Compound  Symmetry  System  Method  Remark  Result
Al2CaSb2O7  No. 155  -  HSE06  -  theoretical VBM–CBM gap 4.31 eV
BaPdSi3  I4mm  (112) surface  r2SCAN  -  γ_surf 0.76 J m⁻²
CdY2S4 thiospinel  -  -  r²SCANh  -  cell volume per atom 25.4 Å³ per atom
Ga6CdTe10  No. 5  -  r²SCAN+rVV10  -  shear modulus 19 GPa; Young's modulus E 48 GPa
Lu16Cu15FeO48  P1  -  r²SCAN+U  -  mass density 8.75 g/cc; energy relative to competing phases 71 meV/atom
Ir17MnMg36  No. 123  -  r2SCAN  -  largest atom-resolved magnetic moment 3.99 Bohr magnetons; volume magnetization μ_0M 0.00 T; absolute spin polarisation at the Fermi level 0.00 %; energy gain of the FM state over the most stable alternative spin configuration -125 meV per magnetic atom
Bi2BaO6  No. 162  -  r²SCAN+rVV10  -  formation enthalpy -1.55 eV per atom
Rh3NbTa2 (100)  No. 51  -  RPA, on RPBE's structures  -  ΔE_ads of CO at the RPA level -1.92 eV
InPd2Sr (0001)  No. 194  -  BEEF-vdW, on RPBE's structures  -  BEEF-vdW hydrogen adsorption energy E_ads -0.36 eV; BEEF-vdW oxygen adsorption energy E_ads -1.80 eV; hydrogen adsorption energy minus oxygen adsorption energy with the BEEF-vdW functional 1.44 eV
A15 AuTi3 (211)  -  -  RPBE  -  adsorption energy of OH calculated with the RPBE functional -2.17 eV; adsorption energy of atomic chlorine at the GGA-RPBE level -2.53 eV; energy of adsorption of Cl minus that of OH using the Hammer–Hansen–Nørskov revised PBE (RPBE) functional -0.363 eV
NbTeSe  No. 160  -  r²SCAN+rVV10  -  cell volume per atom 24.9 Å³ per atom
Mo3GaSc17O36  No. 1  -  r²SCANh  -  theoretical band-gap energy (incl. SOC) 3.61 eV; mass density 4.42 g/cc; energy relative to competing phases 19 meV/atom
Gd2Si2O7  No. 14  Zn interstitial (Zn_i)  r2SCAN  -  binding energy of a single interstitial Zn atom -4.27 eV; insertion voltage V_ins (one Zn atom added) -2.13 V; ΔV on adding one Zn atom 33.5 Å³; M_tot(host cell + one Zn atom) − M_tot(host cell) 0.00 Bohr magnetons
Pd13Si2 (111)  No. 2  -  r2SCAN  -  γ_surf 1.51 J m⁻²
Al4NiY (010)  No. 63  slab: large  BEEF-vdW, on RPBE's structures  -  BEEF-vdW chlorine adsorption energy E_ads -2.14 eV
CoLa3Ge3  No. 12  -  PBEsol  -  cell volume per atom 23.0 Å³ per atom
CdAg2GeTe4  No. 82  -  r²SCAN+rVV10  -  elongation of the Wulff shape 1.13; Wulff shape flatness 1; weighted surface energy γ̄ (Wulff shape) 0.405 J m⁻²; E_form (5 nm NP) -0.068 eV per atom; ECS sphericity 0.93
GeSb2Se4  R-3m  -  HSE06  -  theoretical minimum direct energy gap 0.42 eV
Ru7Ba2O18  No. 2  -  r²SCAN+U  -  magnetic moment per atom 0.00 μB per atom
W2GdRbO8  No. 15  -  r²SCAN+U  -  compression modulus 101 GPa
Co2PrAs2  No. 139  -  r2SCAN  -  compression modulus 109 GPa
GaAuTe  No. 14  -  r2SCAN  -  magnetic moment per atom 0.00 μB per atom
GaZrGe (010)  No. 63  -  r2SCAN  on (010), next to Ge and Zr  activation barrier E_a for dissociative adsorption of H2(g) calculated with the r2SCAN functional 0.72 eV; dissociation barrier of adsorbed H2 (r2SCAN) 1.00 eV; r2SCAN transition-state energy for H2 dissociation 0.72 eV; energy of dissociatively adsorbed H2 with adjacent fragments, using the r²SCAN functional 0.66 eV
LiLa2ReO6  P21/c  -  r²SCAN+rVV10  -  compression modulus 111 GPa